- hexagonal lanthanum(III) oxide, H–N defect pair ($\mathrm{H_{i}}$–$\mathrm{N_{O}}$), charge +1, spin 1/2, on the O site with 6 La at a mean 2.73 Å, about C1 symmetry, nucleus: La with 6 O at 2.27 to 2.69 Å, 1 H at 2.52 Å and 1 N at 2.92 Å, 2.92 Å from the atom with the most spin: HSE06 (remark: this charge is never the stable one; the isotropic part lacks core polarization) ¹³⁹La isotropic hyperfine coupling constant 7.26 MHz, b(¹³⁹La) (A∥ = a$_{iso}$ + 2b) 17.0 MHz